Compound; Symmetry; Method; Total-energy difference E − E_P63mc [meV per atom]
carborundum (SiC); P3m1; MEAM (force field); 0.21